Computed values

Compound; Space group; Case; Functional; Remark; Result
LiNbSeS (0001); P63mc; -; r2SCAN+rVV10; may be polar; surface energy 0.75 J/m²
Ni6GaGe2Sb (010); Pmc21; -; PET-MAD, on structures that it relaxed and DFT didn't; on (010), with the saddle 0.04 eV below the gas; barrier to splitting gaseous H2 by a learned potential, which relaxed the structures 0.00 eV
AlTaMoO6; P21/c; -; HSE06; -; theoretical band gap 1.84 eV
Cs2Cu2ThS4; Pnnm; -; HSE06; -; "theoretical least direct gap 2.88 eV; theoretical band gap with spin-orbit coupling 2.86 eV; density 4.48 g/cm³; energy above competing phases 78 meV/atom"
Sr2HfO4; Pbam; -; HSE06; -; theoretical band gap 5.03 eV
Sc2GaN; P63/mmc; -; r2SCAN; -; "density 4.58 g/cm³; energy above competing phases 89 meV/atom; cohesive energy 5.26 eV/atom; states at Fermi level 0.52 per eV per atom"
Cd2GaAlAs2S2; P21; -; r2SCAN; -; volume 23.9 Å³ per atom
Ti3N4; Pm-3m; (100) surface; r2SCAN+rVV10; -; surface energy 1.22 J/m²